Calculated properties

Formula & Case & Theory & Remark & Result \\
\hline
aqueous conversion of [ZnCl2(OH)(H2O)]⁻ (tetrahedral, singlet) to [ZnCl2(OH)]⁻ (trigonal planar, singlet) & balanced by liquid water & ωB97M-V/SMD//B3LYP-D4 with no outer waters & not checked against measurements & ΔG⦵ at 25 °C 14.4 kJ mol⁻¹ \\
gas-phase reaction Ti(CH3CH(CH3)O)4 → Ti(CH3CH(CH3)O)3(CH3) + CH3CHO & - & optB88-vdW//PBE0-D3(BJ) & the same calculation in ωB97M-V missed its lab check on main-group barriers & ΔH‡ at 298 K for one step 212.2 kJ mol⁻¹ \\
H interstitial in amorphous In-Ga-Zn-O (In:Ga:Zn = 2:1:1) & Fermi level at the conduction band minimum, against ½H2 & DD-PBE0 & a learned potential made the glass; the activation energy is too high, to judge by measurements & sample-to-sample σ of the lowest-site formation energy plus long-range migration barrier, q = +1 0.08 eV \\
the gas-phase reaction ZrCl3(NHtBu) → ZrCl3 + NHtBu & - & ωB97M-V//PBE0-D3(BJ) & not checked against measurements & bond strength as the dissociation enthalpy at T = 298 K 402.5 kJ mol⁻¹; reaction Gibbs energy, Δ_rG, at T = 298 K and p = 1 bar 347 kJ mol⁻¹; reaction Gibbs energy, Δ_rG, at T = 500 K and p = 1 bar 307 kJ mol⁻¹; reaction Gibbs energy, Δ_rG, at T = 700 K and p = 1 bar 268 kJ mol⁻¹ \\
(101) face of alpha-cristobalite SiO2 carrying 4.9 hydroxyls per square nanometre as single silanols & Al atom (in C2H6Al; bonded to 2 C, and to O of the surface) of the adsorbed product of the step O-SiMe3* + Al2Me6 → O-Al2Me5* + SiMe4 (earlier: SiMe3(NMe2) binds at O-H and loses NMe2 as HNMe2), coverage 0.61 per nm² & r2SCAN on r2SCAN+rVV10 geometries & the product may have lower forms & ground-state partial charge on Al from Bader analysis 2.33 e; Bader charge of Al with the core hole (hole charge included) 2.41 e; gain in QTAIM electron population of the adsorbate due to the core hole (exaggerates the charge transfer) 0.16 \\
CH3CNH* dissociation to CH2CNH* + H* at the (111) surface of rhodium & - & harmonic transition-state theory on rev-vdW-DF2 & this method missed its lab check on barriers & log10 of the forward rate constant in s⁻¹ at 200 °C 5.3; log10 of the forward rate constant in s⁻¹ at 300 °C 6.6; log10 of the forward rate constant in s⁻¹ at 400 °C 7.5; log10(k_rev/s⁻¹) at 300 °C, per site at unit coverages 7.3 \\
CHCHO* dissociation to C2H2* + O* at the (110) surface of molybdenum & - & r2SCAN+rVV10//rev-vdW-DF2 & not checked against measurements & ΔE_r (each adsorbed species calculated separately) -2.56 eV \\
gaseous tetrakis(trifluorophosphine)nickel (Ni(PF3)4) & Ni atom (bonded to 4 P), isolated molecule & HSE06 ΔSCF on r2SCAN+rVV10 geometries & its lab check passed, but lacked some of these elements; its calibration, in a metal, may not carry over; less sure for a transition metal in a compound & Ni 2p3/2 XPS binding energy on the vacuum scale with single-line experimental calibration 862.26 eV \\
reduced-density amorphous InGaZnO4 (ρ = 5.24 g cm⁻³) & O atom (bonded to 2 In and 1 Ga; 3.32 Å from the defect) at an O vacancy holding two H (charge +2; as one H on metal and a hydroxyl; the missing O was bonded to 2 In and 2 Zn; nearest metals Zn at 1.9 Å, Zn at 2.0 Å, In at 2.3 Å, In at 2.7 Å and Ga at 3.5 Å) & r2SCAN & not checked against measurements; a learned potential made the glass; without the cell's charged background, about 0.2 eV higher per unit of positive charge; with the core hole its sign may differ & initial-state contribution to the O 1s binding energy shift from the average over O atoms in the defect-free film -0.15 eV; initial-state oxygen 1s core-electron binding energy minus that of the same atom without the defect -0.18 eV \\
silicon (100) surface in the 2×1 reconstruction with one hydrogen atom bonded to each dimer atom & N atom (in C6H18N3Sn; bonded to 2 C and Sn; one of 3 alike) of the adsorbed product of the step Si-H* + Sn(NMe2)4 → Si-Sn(NMe2)3* + HNMe2, coverage 0.85 per nm² & PBEsol ΔSCF on r2SCAN+rVV10 geometries & not checked against measurements; the product may have lower forms & N 1s CLS w.r.t. N coordinated to 2 C and 1 Sn in a free Sn(NMe2)4 molecule -1.33 eV \\
bare Ru(0001) surface & reaction [C4H7O2]* + Ru(EtCp)2 → EtCp* + [C4H7O2]Ru(EtCp)* (Ru(EtCp)2 = bis(ethylcyclopentadienyl)ruthenium) at a full inhibitor layer of butanoic acid (bound by nPrCOOH → C4H7O2* + ½ H2; 6.3 per nm²), 1.57 nm² cell, gas at 10 Pa & transition-state theory on rev-vdW-DF2//r2SCAN+rVV10 & not checked against measurements; a structure isn't fully relaxed; a surface atom is drawn up, over an unknown barrier; from a constrained structure, not a true saddle; its electronic state is in doubt; the final products' energy is unknown; with estimated vibrations & log10(net TOF / s⁻¹) at 150 °C, without competing reactions -131.1; log10(net TOF / s⁻¹) at 250 °C, without competing reactions -106.4; log10(net TOF / s⁻¹) at 350 °C, without competing reactions -89.5 \\
dissociative ionization of gas-phase CF3CF=CH2 by electron impact to give H⁺ + CF3CFCH + 2e⁻ & parent molecule: 2,3,3,3-tetrafluoropropene & r2SCAN-D4//ωB97X-D3(BJ) & - & thermodynamic energy threshold E_thr at 0 K 18.32 eV \\